First-principles data

[HSE] Ca2SnS in R-3m: calculated band gap including spin-orbit coupling = 0.00 eV
[r²SCAN+rVV10] RbTlSe in P21/m: V_zz at the Rb nucleus = 2.56 ×10²¹ V/m², rubidium electric field gradient (EFG) asymmetry parameter = 0.87, Rb quadrupolar coupling constant C_Q (absolute value) = 8.26 MHz, highest pure quadrupole resonance frequency of rubidium = 4.62 MHz, V_zz at the Tl nucleus = -10.6 ×10²¹ V/m², thallium electric field gradient (EFG) asymmetry parameter = 0.21
[r²SCAN+rVV10] CuAuBi in P-3m1: average partial charge on copper by Bader partitioning = 0.20 e, average partial charge on gold by Bader partitioning = -0.59 e, average partial charge on bismuth by Bader partitioning = 0.40 e
[r²SCAN] ZnCu2Pd in P4/mmm: formation energy per atom = -0.27 eV atom⁻¹
[r²SCAN] LiRaYO3 in Cmcm: V_zz at the Y nucleus = 7.42 ×10²¹ V/m², yttrium electric field gradient (EFG) asymmetry parameter = 0.03
[r²SCAN] ZrFeC in P-62m: plasma frequency = 2.37 eV, v_F,rms = 2.69 ×10⁵ m/s, ρ·λ = 26.4 ×10⁻¹⁶ Ω m², lowest Drude plasma frequency = 1.39 eV, largest intraband plasma frequency = 3.60 eV, electrical resistivity times electron mean free path (ρ·λ) for transport along the best axis = 12.6 ×10⁻¹⁶ Ω m²
[r²SCAN+U] MnBO3 in C2/c: density of states effective mass for electrons = 1.0 m₀, CB effective density of states at room temperature = 2.6e+19 per cm³, energy offset of the next same-spin conduction band = 1.10 eV, opposite-spin CB edge relative to the overall CB minimum = 2.27 eV, hole effective mass = 1.8 m₀, density-of-states mass m_d* for holes = 2.1 m₀
[r²SCAN+U] CrRb3F6 in Fm-3m: modulus of rigidity = 9.1 GPa, Young's modulus = 25.3 GPa, Poisson's ratio (μ) = 0.39, density = 3.80 g/cm3, K = 39.9 GPa, universal anisotropy index (5G_V/G_R + K_V/K_R − 6) = 57
[r²SCAN with spin–orbit coupling] IrSrLiF6 in P312: band gap E_g including spin-orbit coupling (r2SCAN) = 2.75 eV
[r²SCAN+rVV10 shifted to the HSE06 gap] ThBa3S7 in Imm2: index of refraction along a at a wavelength of 589 nm = 2.37, b-axis refractive index at 589 nm = 2.38, refractive index along the c axis at 589 nm = 2.29
[r²SCAN+U] PuMnF6 in Fm-3m: cell volume per atom = 19.0 Å^3/atom
[r²SCAN] Zn3FeCr8S16 in R3m: bulk elastic modulus = 94 GPa
[r²SCAN] Al8Pt in I4/mmm: hyperbolic window width = 0.00 eV, average interband ε₂ between 800 and 2500 nm = 74
[r²SCAN] MgAgGe2O6 in C2/c: shortest Ge–O distance = 1.70 Å, shortest Mg–O distance = 1.96 Å, shortest Ag–O distance = 2.13 Å
[r²SCAN] Ga3Ir4TaCa2 in P-4m2, 193Ir Mössbauer spectrum: average isomer shift relative to Ir metal = 0.89 mm/s
[r²SCAN] Pd3Ca4 in C2/c: DOS(E_F) = 0.46 per eV per atom